CuAu-I Ga0.5Al0.5As, Pb(Ga), ordered alloy by DFT (r2SCAN) → nearest-neighbour distance dNN of Pb (neighbour: As), charge -1 2.79 Å, distance of the Pb atom from the lattice site, charge -1 0.40 Å